pyrite palladium diselenide, neutral vacancy on the Pd sublattice (V$_{\mathrm{Pd}}$), 24-atom cell, Pd-rich growth conditions by PBEsol => formation energy 0.87 eV
ScInAlN$_3$ (#156), neutral vacancy on the Al sublattice (V$_{\mathrm{Al}}$), vs. pure elements, 24 atoms/cell by revPBE (remark: doubtful: it includes the strain energy of another functional's geometry) => formation energy 6.86 eV
TaW2Mo2N5 (P-6m2), neutral Ta vacancy, 40-atom cell, from the pure elements by r2SCAN => formation energy 1.45 eV
ordered W$_{0.5}$Mo$_{0.5}$SSe (#156), neutral vacancy on the W sublattice (V$_{\mathrm{W}}$), vs. pure elements, 24 atoms/cell by LDA (remark: doubtful: it includes the strain energy of another functional's geometry) => formation energy 5.08 eV